With r2SCAN on HSE06 geometries, we obtain for the As_{Ga}–V_{Ga} pair in ZB GaAs (charge 0, spin 1/2, about C1 symmetry, nucleus: As with 3 Ga at 2.42 to 2.45 Å, 3.66 Å from the atom with the most spin) (remark: probably depends on the cell's size; rough, as it's sensitive to the k-mesh) a CQ(⁷⁵As) of -40.7 MHz.